DFT results

[r²SCAN] CuIn3P2S2 [#115]: density = 4.73 g/cm³, energy above competing phases = 15 meV/atom, cohesive energy = 3.46 eV/atom
[r²SCAN] C15 NbCo2 [Fd-3m]: density = 8.99 g/cm³, energy above competing phases = 15 meV/atom, cohesive energy = 5.36 eV/atom, states at Fermi level = 0.69 per eV per atom
[r²SCAN] BaMnRuP2 [P4/nmm]: density = 5.72 g/cm³, energy above competing phases = 4 meV/atom, cohesive energy = 4.73 eV/atom, states at Fermi level = 0.26 per eV per atom
[r²SCAN] Ti5Co6Cu [#164]: density = 7.10 g/cm³, energy above competing phases = 24 meV/atom, cohesive energy = 4.96 eV/atom, states at Fermi level = 0.48 per eV per atom